DFT results

DD-RSH-CAM predicts that an Au-for-Mg substitution (Au_Mg) in MgZnO2 in Pmc21 (an ordered alloy) has a shortest Au–O separation, defect charge 0 of 2.06 Å, an Au displacement from the ideal lattice site, charge state 0 of 0.40 Å, a shortest Au–O separation, defect charge -1 of 2.04 Å and an Au displacement from the ideal lattice site, charge state -1 of 0.73 Å.